First-principles data

At the GGA-PBEsol level, the band of the bend of OH bonded to Ru (mixed with the torsion of OH bonded to Si; one mode per cell) at the reacting site after the step O-Ru(C5H5)(CO)2* + H2O → O-Ru(OH)(CO)2* + CpH (earlier: RuCpEt(CO)2 binds at O-H and loses Et as C2H6) on hydroxylated α-cristobalite SiO2(101) (single silanols, 4.9 OH/nm²) (in-plane cell area of 1.6 nm²) (remark: not checked against measurements; the product may have lower forms) shows an IR intensity per cell with the field normal to the surface of 32 km/mol.